Task: estimate the DFT-LDA result for ordered In0.2Ga0.8P [R3m].
Answer: harmonic mean of the directional hole effective masses 0.238 m_0

Task: estimate the vdW-DF3-opt1 result for SrCa8Bi6 [R-3].
Answer: harmonic mean of the directional hole effective masses 0.165 m_0

Q: What does r²SCAN+D3(BJ)+SOC give for a sheet of MgI2 [P3m1] (1 layer)?
A: The harmonic mean of the directional hole effective masses is 0.472 m_0.

Q: What does GGA-PBEsol give for In2Al3P4Sb [R3m]?
A: The harmonic mean of the directional hole effective masses is 0.261 m_0, the G_VRH is 35.63 GPa, the modulus of elasticity (Hill average) is 91.32 GPa, the stiffness matrix element C11 is 123.4 GPa and the stiffness matrix element C12 is 45.25 GPa.

Task: estimate the r²SCAN result for BaScAuSe3 [P21/m].
Answer: harmonic mean of the directional hole effective masses 0.390 m_0

Task: estimate the WC result for MgZn3S2Te2 [Pm] (remark: doubtful).
Answer: harmonic mean of the directional hole effective masses 0.328 m_0

Q: What does PBEsol+D3(BJ) give for a two-dimensional structure of Sb2S2Te [R3m] (1L)?
A: The harmonic mean of the directional hole effective masses is 0.577 m_0.

Task: estimate the SOGGA result for AgAu3Hg4Se2S2 [P1].
Answer: harmonic mean of the directional hole effective masses 0.220 m_0

Task: estimate the GGA-PBEsol result for YSc2InN4 [C2/m].
Answer: harmonic mean of the directional hole effective masses 0.541 m_0, G_VRH 122.4 GPa, modulus of elasticity (Hill average) 302.3 GPa, Hill-averaged Poisson ratio 0.235, polycrystalline longitudinal sound velocity 7.744 km/s and polycrystalline shear wave velocity 4.559 km/s

Q: What does HISS give for SnGePt2O8 [Immm]?
A: The harmonic mean of the directional hole effective masses is 1.397 m_0.

Q: What does GGA-PBEsol give for Os4Sb4Te3S [P1]?
A: The harmonic mean of the directional hole effective masses is 0.701 m_0 and the mixing enthalpy with respect to P21/c OsSbTe and P21/c OsSbS is 43.78 meV atom⁻¹.

Q: What does TASK give for SnPbTi2O6 [I4mm]?
A: The harmonic mean of the directional hole effective masses is 0.781 m_0 and the median of the optical transition energies is 7.595 eV.